Simulation summary

CsYCdSe$_{3}$ [No. 63], N$_\text{Se}$ center, 4c site (0, 0.94, 0.25), most favorable growth conditions for this defect / r2SCAN+rVV10 with HSE06 band edges (remark: further charges may be stable) / E$_{f}$(q = +3, E$_{F}$ = E$_{VBM}$) 3.25 eV / E$_{f}$(q = +2, E$_{F}$ = E$_{VBM}$) 3.00 eV / E$_{f}$(q = +1, E$_{F}$ = E$_{VBM}$) 3.39 eV / E$_{f}$(q = 0, E$_{F}$ = E$_{VBM}$) 2.87 eV / E$_{f}$(q = -1, E$_{F}$ = E$_{VBM}$) 3.44 eV
pyrite-type MgSe2 [Pa-3], N on Se's site, in the growth that favours it most / r2SCAN with HSE06 band edges (remark: further charges may be stable) / E$_{f}$(q = +1, E$_{F}$ = E$_{VBM}$) 4.07 eV / E$_{f}$(q = 0, E$_{F}$ = E$_{VBM}$) 3.96 eV / E$_{f}$(q = -1, E$_{F}$ = E$_{VBM}$) 4.66 eV
FeAlO(PO$_{4}$) [No. 14], (010) surface plane, O-terminated, with AlO$_{2}$ beneath, from the bulk band edges / HSE06 / electron affinity χ 3.23 eV
Zr$_{3}$NbC$_{4}$(01$\bar{1}$8) [No. 166], Zr$_{3}$NbC$_{4}$-terminated, with Zr$_{3}$NbC$_{4}$ beneath / r2SCAN / outward displacement of the outermost Zr atoms relative to the slab centre -0.06 Å / outward displacement of the outermost Nb atoms relative to the slab centre -0.25 Å
AgGaTeSe(010) [No. 9], GaSe-terminated, with AgTe beneath, from the bulk band edges / r2SCAN+rVV10 / ionization energy 5.38 eV
cesium peroxide [No. 71], F$_\text{O}$ center, at the defect's most favorable μ limit / r2SCAN+rVV10 with HSE06 band edges (remark: further charges may be stable) / formation energy (E$_{F}$ = E$_{g}$/2) 0.62 eV
Al2WO6 [P42/mnm], (001) surface, ending in AlO2 over WO2, from the bulk band edges / HSE06 / electron affinity χ 3.29 eV
LiCaYBr$_{6}$ [No. 163], Tm$_\text{Ca}$ center, at the defect's most favorable μ limit / r2SCAN+rVV10 with HSE06 band edges (remark: further charges may be stable) / formation energy (E$_{F}$ = E$_{g}$/2) -0.83 eV
beta-silicon nitride, (P$_\text{Si}$ + P$_\text{Si}$) complex / HSE06 (remark: P_Si–P_Si(-6) may not be converged; some electrons of P_Si–P_Si(-6) may be the host's own) / metastable transition level (-5/-6) above E$_{v}$ 5.01 eV / metastable transition level (-5/-6) below E$_{c}$ 0.76 eV
Ta$_{2}$V$_{2}$C$_{3}$(100) [No. 12], terminated by half a layer of C, with Ta beneath / r2SCAN / vacuum work function 5.17 eV
La$_{3}$CuSiSe$_{7}$ [No. 173], Zr$_\text{La}$ center / HSE06 / donor level (+1/0) above E$_{v}$ 1.62 eV / donor level (+1/0) below E$_{c}$ 0.65 eV
Al$_{4}$SnO$_{7}$(110) [No. 31], Al-terminated, with O beneath, from the bulk band edges / r2SCAN / electron affinity χ 3.11 eV
Ba$_{2}$Sn [No. 62], Cr$_\text{Ba}$ center, Wyck. 4c, x/a = 0.15, y/b = 0.25, z/c = 0.58 / r2SCAN with HSE06 band edges (remark: further charges may be stable) / unpaired-spin count for q = 0 4 / unpaired-spin count for q = -1 5
GaZr$_{2}$(PO$_{4}$)$_{3}$(10$\bar{1}$4) [No. 167], ZrO$_{2}$-terminated, with O beneath, from the bulk band edges / r2SCAN / electron affinity χ 1.66 eV
RbSbBrF$_{3}$(001) [No. 2], Br-terminated, with Sb beneath, from the bulk band edges / r2SCAN / ionization energy 6.83 eV
strontium silver nitride Sr6AgN [C2/m] / r2SCAN+rVV10 / E$_{exf}$ 51.5 meV/Å² / E$_{exfoliation}$ 330 meV atom⁻¹ / N(E$_{F}$) of the monolayer 0.41 per eV per atom / monolayer work function 2.79 eV / monolayer total magnetic moment 1.24 μB per formula unit
La3MgAlS7 [P63], Si on Al's site / r2SCAN with HSE06 band edges / transition level (+1/-1) above E$_{v}$ 3.15 eV / transition level (+1/-1) below E$_{c}$ 0.22 eV
In4Se3 [Pnnm], (100) surface, ending in InSe2 over InSe / r2SCAN+rVV10 / surface energy γ 0.55 J m-2
YPtSn [P-62m], (0001) surface, ending in Pt2Sn3 over Y3Pt / r2SCAN / vacuum work function 4.76 eV
SRO [No. 140], dilute La impurity / r2SCAN (remark: it replaces Sr) / enthalpy of solution at saturation 0.13 eV / volume difference relative to the pure host 1.8 Å³ per solute atom
BaHfN$_{2}$ [No. 129], C$_\text{N}$ center, crystallographic site 2a located at 0.75, 0.25, 0 / HSE06 / acceptor level (0/-1) above E$_{v}$ 0.49 eV / acceptor level (0/-1) below E$_{c}$ 1.79 eV
Pt$_{2}$Ge$_{3}$(001) [No. 62], Ge-terminated, with Ge and Ge beneath / r2SCAN / vacuum work function 4.65 eV
magnesium oxide [No. 225], magnesium-vacancy-assisted migration of magnesium-site zinc, rock-salt, q=-2 / HSE06 (remark: 1 of the search's elastic bands or relaxations gave no result, which could hide a lower path) / migration barrier in all three dimensions 1.97 eV / highest transition-state energy among solute hops 1.15 eV
cubic Y2O3 [Ia-3], Zr on Y's site, site 8a at 0 0 0 / HSE06 (remark: further charges may be stable) / PL band width W(300 K) for hole capture by the 0 state 0.68 eV